r²SCAN on HSE06 geometries gives a Ti(Hf) center in monoclinic HfO2 (charge +1, spin 1/2, about C1 symmetry, nucleus: Hf with 7 O at 2.03 to 2.27 Å, 2.27 Å from the atom with the most spin) (remark: hardly checked against measurements for such a metal; the isotropic part lacks core polarization) a ¹⁷⁷Hf Fermi contact hyperfine interaction of -12.4 MHz and a ¹⁷⁷Hf dipolar HFC A_dip (A∥ = A_iso + 2A_dip) of -0.55 MHz.